Calculated properties

| Compound | Symmetry | Case | Method | Remark | Density of states within about 0.4 eV of the Fermi level [states/eV per atom] |
|---|---|---|---|---|---|
| YZr<sub>3</sub>Al<sub>8</sub> | R3m, #160 | - | DFT-r2SCAN | - | 0.363 |
| Zr<sub>2</sub>PtGe<sub>2</sub> | P4/mbm, #127 | neutral vacancy on the Zr sublattice (VZr), 30 atoms per supercell | DFT-HSE06 | doubtful: the average over energy may be far from the value at the Fermi level itself, and can even change the other way | 0.334 |